DFT results

[PET-MAD-S 1.6 (machine-learned potential)] Dion–Jacobson layered perovskite CsLaNb2O7, +2% uniaxial deformation along [100]: energy relative to the unstrained cell = 3.739 meV/atom, uniaxial stress, positive in tension = 3.844 GPa
[PET-OMAD-S (machine-learned potential)] ordered Ge0.25Si0.75O2 [Cmmm], -0.8% biaxial strain parallel to (001): energy relative to the unstrained cell = 1.621 meV/atom, mean in-plane stress, positive in tension = -3.957 GPa
[MACE-MPA-0 (machine-learned potential)] 14H-silicon carbide [P3m1], -3% biaxial strain parallel to (10-10): energy relative to the unstrained cell = 32.48 meV/atom, mean in-plane stress, positive in tension = -17.32 GPa
[PBEsol] ordered InGa0.5Al0.5O3 [Cm], under +3.38% shear between [100] and [010]: energy relative to the unstrained cell = 2.697 meV/atom, shear stress = 2.106 GPa
[EAM (force field)] B2 nickel monoaluminide [Pm-3m], +1% uniaxial deformation along [111]: energy relative to the unstrained cell = 0.990 meV/atom, uniaxial stress, positive in tension = 2.756 GPa
[MACE-MPA-0 (machine-learned potential)] SrNbSbS6 [P312], -1.5% uniaxial deformation along [0001]: energy relative to the unstrained cell = 0.546 meV/atom, uniaxial stress, positive in tension = -0.453 GPa
[rigid-ion Morse (force field)] ordered Mg0.5Zn0.5O [P3m1], +1% biaxial strain parallel to (10-10): energy relative to the unstrained cell = 0.996 meV/atom, mean in-plane stress, positive in tension = 1.357 GPa
[LDA] tetradymite-type Sb2SeTe2 [R-3m], +1.5% uniaxial strain along [11-20]: energy relative to the unstrained cell = 1.234 meV/atom, uniaxial stress, positive in tension = 0.917 GPa
[PET-OMAD-S (machine-learned potential)] ordered W0.5Mo0.5S2, ultrathin sheet, biaxially strained in plane by +1.5%: energy relative to the unstrained cell = 6.851 meV/atom, mean in-plane stress, positive in tension = 2.491 N/m
[PET-MAD-S 1.6+D3(BJ) (machine-learned potential)] tin monoxide [Pmn21], under +2.25% shear between [001] and [100]: energy relative to the unstrained cell = 0.745 meV/atom, shear stress = 0.584 GPa
[PBEsol] ordered In0.5GaAl0.5Se3 [R3], +2.4% biaxial strain parallel to (0001): energy relative to the unstrained cell = 10.87 meV/atom, mean in-plane stress, positive in tension = 3.244 GPa
[PBE+D3(BJ)] ordered SbAsSe1.5Te1.5 [Pm], +2.4% [100] uniaxial strain, lateral dimensions fixed: energy relative to the unstrained cell = 2.414 meV/atom, uniaxial stress, positive in tension = 1.153 GPa
[PBEsol] LiH [Fm-3m], +1% biaxial strain in the (001) plane: energy relative to the unstrained cell = 0.211 meV/atom, mean in-plane stress, positive in tension = 0.950 GPa
[MACE-MPA-0 (machine-learned potential)] NbCo6Ge3Si3 [P6mm], under +4.5% shear between [0001] and [1-100]: energy relative to the unstrained cell = 5.411 meV/atom, shear stress = 3.146 GPa
[MACE-MPA-0 (machine-learned potential)] CaZrC4 [P-1], +3.6% biaxial strain parallel to (001): energy relative to the unstrained cell = 12.13 meV/atom, mean in-plane stress, positive in tension = 3.656 GPa
[PET-OMat-S (machine-learned potential)] PdNiSi [P-62m], +1.5% uniaxial strain along [0001]: energy relative to the unstrained cell = 0.693 meV/atom, uniaxial stress, positive in tension = 1.213 GPa